[transition-state theory on r2SCAN+rVV10 (no better than guessing on published processes)] clean W(110) compared with amorphous SiO2 with an OH density of 4.1 nm⁻², initial uptake of bis(cyclopentadienyl)dimethylhafnium after the inhibitor acetylacetone (enol) (100 Pa; a full layer wherever it stays), precursor gas at 10 Pa (remark: this method missed its lab check on sticking probabilities; first steps on ideal surfaces, not a film's selectivity; one patch of a glass that a learned potential made; the slab has a lower form; this approach missed its lab check on selectivity; uptake on W(110) is rough): log10 of the uptake rate ratio of W(110) to SiO2 at 150 °C = -27.0, log10 of the uptake rate ratio of W(110) to SiO2 at 250 °C = -23.3, log10 of the uptake rate ratio of W(110) to SiO2 at 350 °C = -20.6